Simulation summary

formula; symmetry; system; method; remark; mean atomic volume [Å³ per atom]
B2PAs; Pmc21, No. 26; ε_biax = +1.2% in the (001) plane; rSCAN; -; 12.9
Sc2HfTe4; Cmmm, No. 65; -; SG4; -; 26.4
VW2; I4/mmm, No. 139; -; GGA-PBEsol; -; 14.7
Ga2AlAsSb2; I-4m2, No. 119; -3% axial strain in the [110] direction; HSE06; -; 21.3
Ba2AlTaO6; Fm-3m; -; PET-OMAD-S (machine-learned potential); -; 12.6
Nb4Rh4BiSb3; P-43m, No. 215; -; GGA-PBEsol; -; 19.6
In3PTe2; I4/mmm, No. 139; -; r²SCAN; doubtful: it relaxed to a cell whose proportions differ from the given one's by over 8%; 27.8
Ga2Al3P5; R3m, No. 160; -; LDA; -; 20.0
TiGeO4; I-4m2, No. 119; ε_biax = -1% in the (001) plane; GGA-PBEsol; -; 11.0
CdZnSSe; P3m1, No. 156; ε_biax = -1.6% in the (0001) plane; PET-MAD-S 1.6 (machine-learned potential); -; 23.6
InAlSb2; P-4m2, No. 115; -; PET-MAD-S 1.6+D3(BJ) (machine-learned potential); -; 31.6
SnH3Cl; Cmc21; at 4 GPa; r²SCAN+rVV10; -; 14.3
Cu4SiGeS6; Cm, No. 8; -; PET-OMat-S (machine-learned potential); -; 18.4
Ti3In; I4/mmm, No. 139; -; GGA-PBEsol; -; 17.5
Rb2CsKAg4S4; C2/m, No. 12; ε_biax = +2% in the (100) plane; CHGNet 0.3.0 (machine-learned potential); -; 29.3
CdZn2Se3; Imm2; at 2 GPa; r²SCAN; -; 23.8